Calculated properties

compound	case	functional	remark	result
α-cristobalite SiO2(101) with 4.9 single silanols per nm²	reaction O-H* + ScCp3 → O-Sc(C5H5)2* + CpH (first ligand exchange), 1.63 nm² cell	rev-vdW-DF2//r2SCAN+rVV10	r2SCAN+rVV10 missed its lab check on barriers	E_a (from the adsorbed state) 0.27 eV; ΔE‡ relative to separated reactants -0.80 eV; barrier of the reverse reaction (largest minimum-to-saddle energy rise) 0.74 eV; overall energy barrier including desorption (largest rise from any state to a subsequent one) 0.51 eV
hydroxylated wurtzite ZnO(0001) surface with a bridging OH density of 5.6 nm⁻²	reaction O-GaCl2* + H2O → O-GaCl(OH)* + HCl (co-reactant's ligand exchange; following O-H* + GaCl3 → O-GaCl2* + HCl; the grafted Ga is bonded to one O and one OH of the surface), 1.08 nm² surface cell	r2SCAN+rVV10	this method missed its lab check on barriers; the barrier may be largely the molecule's release from another site; the polar slab has an unscreened field; the products lie above the transition state; the reference surface relaxed to a lower form; the saddle covers only part of the step	activation barrier from the adsorbed state 1.40 eV; apparent activation energy (TS relative to the separated reactants) 0.20 eV
α-phase Al2O3(0001) surface after hydroxylation, with an areal density of bridging OH of 15.3 nm⁻²	reaction Co(CO)3(NO) → Co(CO)2(NO)* + CO (neutral ligand's displacement), 1.37 nm² surface cell	ωB97M-V//r2SCAN+rVV10	not checked against measurements; its electronic state is in doubt	activation barrier from the adsorbed state 1.21 eV; apparent activation energy (TS relative to the separated reactants) 0.69 eV; ΔE‡_rev (adsorbed products) 0.76 eV; overall energy barrier including desorption (largest rise from any state to a later one) 1.21 eV
β-phase Si3N4(0001) at coverages of 6.0 NH2 nm⁻² and 6.0 NH nm⁻²	reaction N-Si(SiCl3)Cl2* + NH2 → N-Si(SiCl3)Cl(NH2)* + Cl (ligand's substitution by a radical; following N-H* + Si2Cl6 → N-Si(SiCl3)Cl2* + HCl; the grafted Si is bonded to one NH of the surface; SiCl3 = trichlorosilyl), 1.50 nm² supercell	r2SCAN+rVV10	not checked against measurements; a barrierless path may exist	E_act, referenced to the start of the path 0.41 eV; ΔE‡ relative to separated reactants 0.17 eV